We ran LC-ωPBE on a Si dangling bond back-bonded to three C atoms near the SiO₂/4H-SiC(11̄00) interface (0.2 Å into the 4H-SiC from interface 1, total charge 0, reaction: Si• + H2 → Si-H + H) (remark: one path at one site in one model; the end was held apart, and is no minimum; the same calculation in HSE06 missed its lab check) and found that its energy of the final state relative to the neutral dangling bond alone and H2 in the gas is 0.94 eV. We ran HISS on a threefold-coordinated Si atom with one dangling bond and three N neighbours, near the interface between Si₃N₄ and the polar faces of GaN (1.0 Å into the amorphous Si3N4 from interface 2, the N face, (000-1), of GaN against Si3N4, total charge 0, reaction: Si• + H2 → Si-H + H) (remark: one path at one site in one model; the products have a lower arrangement; not checked against measurements) and found that its energy of the final state relative to the neutral dangling bond alone and H2 in the gas is 0.52 eV. We ran r2SCAN+rVV10 on a Ge dangling bond (O_3≡Ge•) near the nitrided GeO₂/Ge(001) interface (5.1 Å into the amorphous GeO2 from interface 1, total charge 0, reaction: Ge• + H2 → Ge-H + H) (remark: one path at one site in one model; the end was held apart, and is no minimum; not checked against measurements) and found that its energy of the final state relative to the neutral dangling bond alone and H2 in the gas is 0.92 eV. We ran DFT-HSE06 on a C dangling bond back-bonded to three Si atoms near the Al₂O₃/4H-SiC(0001) interface (1.0 Å into the 4H-SiC from interface 2, the C face, (000-1), of 4H-SiC against Al2O3, total charge 0, reaction: among the atoms of C• + H2, a step that breaks C-H and Al-H and forms C-H, Al-H and Al-H) (remark: one path at one site in one model; the dangling bond's spin starts on another atom; an end point may not be fully relaxed; this method missed its lab check) and found that its energy of the final state relative to the neutral dangling bond alone and H2 in the gas is 0.76 eV and its reaction energy from separated reactants to separated products is 0.32 eV. When an N dangling bond (back-bonded to two Ga and one Al) near the Al₂O₃/Al₀.₂₅Ga₀.₇₅N(0001) interface (1.1 Å into the Al0.25Ga0.75N from interface 2, the N face, (000-1), of Al0.25Ga0.75N against Al2O3, total charge 0, reaction: N• + H2 → N-H + H) is calculated with LC-ωPBE (remark: one path at one site in one model; not checked against measurements), the energy of the final state relative to the neutral dangling bond alone and H2 in the gas is 0.19 eV and the reaction energy from separated reactants to separated products is -0.37 eV. When a threefold-coordinated Si atom with one dangling bond and three Si neighbours, near the interface between SiO₂ and Si(001) (model no. 3) (0.8 Å into the Si from interface 2, total charge 0, reaction: Si• + H2 → Si-H + H) is calculated with RPBE (remark: one path at one site in one model; the end was held apart, and is no minimum; the same calculation in HSE06 missed its lab check), the energy of the final state relative to the neutral dangling bond alone and H2 in the gas is 1.77 eV. We ran DFT-r2SCAN on a threefold-coordinated Si atom with one dangling bond and three N neighbours, near the interface between Si₃N₄ and the polar faces of Al₀.₂₅Ga₀.₇₅N (1.0 Å into the amorphous Si3N4 from interface 2, the N face, (000-1), of Al0.25Ga0.75N against Si3N4, total charge 0, reaction: Si• + H2 → Si-H + H) (remark: one path at one site in one model; the products have a lower arrangement; not checked against measurements) and found that its energy of the final state relative to the neutral dangling bond alone and H2 in the gas is 0.56 eV. We ran r2SCAN+rVV10 on a Si dangling bond (backed by three Si, a centre of the Pb family) near the interface of SiO₂ on Si₀.₇₅Ge₀.₂₅(110) strained to the silicon lattice (0.9 Å into the Si0.75Ge0.25 from interface 1, total charge 0, reaction: Si• + H2 → Si-H + H) (remark: one path at one site in one model; the released atom ends up bonded, not free; the products have a lower arrangement; the same calculation in HSE06 missed its lab check) and found that its energy of the final state relative to the neutral dangling bond alone and H2 in the gas is 0.31 eV. We ran HISS on a Ga dangling bond (two Sb and one O neighbours) near the interface of Al₂O₃ on Ga-terminated GaSb(001) (0.2 Å into the GaSb from interface 1, the upper cation-terminated (001) face of GaSb against Al2O3, total charge 0, reaction: Ga• + H2 → Ga-H + H) (remark: one path at one site in one model; the released atom ends up bonded, not free; the products have a lower arrangement; not checked against measurements) and found that its energy of the final state relative to the neutral dangling bond alone and H2 in the gas is 0.53 eV. We ran LC-ωPBE on a •N=Si2 center near the interface of Si₃N₄ on Si(001) (3.0 Å into the amorphous Si3N4 from interface 1, total charge 0, reaction: N• + H2 → N-H + H) (remark: one path at one site in one model; the released atom ends up bonded, not free; an end point may not be fully relaxed; the path dips below its end; not checked against measurements) and found that its energy of the final state relative to the neutral dangling bond alone and H2 in the gas is -0.53 eV. We ran DFT-HSE06 on a threefold-coordinated Ga atom with one dangling bond and three N neighbours, near the interface between SiO₂ and the polar faces of GaN (0.7 Å into the GaN from interface 1, the Ga face, (0001), of GaN against SiO2, total charge 0, reaction: Ga• + H2 → Ga-H + H) (remark: one path at one site in one model; the released atom ends up bonded, not free; not checked against measurements) and found that its energy of the final state relative to the neutral dangling bond alone and H2 in the gas is 0.69 eV and its reaction energy from separated reactants to separated products is 1.19 eV.